Calculated properties

Compound; Space group; Case; Method; Remark; Result
SrZrAg2Zn2; P-3m1, #164; -; r2SCAN; -; ΔHf -0.2 eV atom⁻¹
epsilon1-Cu3Ge; -; +1.5% biaxial strain in the (001) plane, other dimensions held; PBEsol; without LO-TO splitting; ω_max(Γ) 224 cm-1
AlPS2Te2; P1, #1; -; r2SCAN; -; "density ρ 3.611 g cm⁻³; mean nearest-neighbour distance 2.243 angstrom; unit cell dimension a 6.019 angstrom; b-axis length 6.061 angstrom; unit cell dimension c 6.092 angstrom; mean Te–neighbor distance (2 nearest neighbors) 2.562 angstrom"
Li6S2Se; I4/mmm; -; PBEsol; -; wavenumber of the lowest-lying optical phonon at the Brillouin zone centre (negative if imaginary) 117.3 cm-1